Calculations on a 2D form of monoclinic InSe (3-layer stack) with LDA yield an ionization potential of 5.5 eV.

With HSE, we obtain for a 2D form of orthorhombic MgSn<sub>3</sub>O<sub>4</sub> in Pmm2, orthorhombic (1L) (remark: doubtful) an ionization potential of 5.9 eV.

Calculations on a (11-20) slab of rhombohedral In<sub>4</sub>GaSb<sub>5</sub> in R3m, rhombohedral (6.8 Å thick film) with GGA-PBEsol yield an ionization potential of 4.6 eV.

With r²SCAN, we obtain for the (10-10) surface of wurtzite GaN in P63mc (8.3 Å film) an ionization potential of 5.9 eV. In experiments on GaN (P63mc), the ionisation energy is 7.5 eV (p-type; sum of electron affinity and band gap).